Computed values

| Compound | System | Functional | Remark | ¹⁷O quadrupolar coupling constant C_Q [MHz] | EFG tensor asymmetry |
|---|---|---|---|---|---|
| melt-quenched amorphous InGaZnO4 (quench rate 3 K/ps) | O atom (bonded to 1 In, 1 Ga and 1 Zn; 2.55 Å from the defect) at an O vacancy (charge +2; the missing O was bonded to 2 In, 1 Ga and 1 Zn; nearest metals Zn at 2.0 Å, In at 2.4 Å, Ga at 2.6 Å, In at 2.8 Å and Zn at 3.2 Å) | r2SCAN meta-GGA | such values missed their lab check; a learned potential made the glass | 6.04 | 0.19 |